1. F-terminated m-HfO₂(1̄11) (18.3 F nm⁻²), surface F atom (bonded to 2 Hf; 0.3 Å below the adsorbate-free surface's top heavy atom; one of 3 alike) beside intact adsorbed Ta(NMe2)5, adsorbate coverage of 0.76 per nm²: r2SCAN ΔSCF on r2SCAN+rVV10 geometries (remark: its lab check passed, but had no case like this; the surface is metastable, as it has a lower form; a bond of the surface opens) E_B(F 1s) (adsorbate-free surface E_vac = 0, calibrated to one experimental line) 692.43 eV